r2SCAN+rVV10 predicts that Ba₂Bi₂OSr₂ [#139] has a nearest-neighbour bond length d(Sr–O) of 2.55 Å, a nearest-neighbour bond length d(Ba–O) of 3.01 Å and a nearest-neighbour bond length d(Sr–Bi) of 3.52 Å.

DFT-r2SCAN gives Sm2TbYN4 [P2/m] a conduction-band effective mass of 0.17 mₑ.

DFT-r2SCAN gives Ba₈Cr₃N₈ [#12] a modulus of rigidity of 23.4 GPa, an E of 60.4 GPa, a Poisson's ratio of 0.29, a density ρ of 5.23 g/cm3, a B of 46.6 GPa and a universal elastic anisotropy (AU) of 0.23.

r2SCAN+rVV10 predicts that CsInTe₂ [#15] has a nearest-neighbour bond length d(In–Te) of 2.78 Å and a nearest-neighbour bond length d(Cs–Te) of 3.78 Å.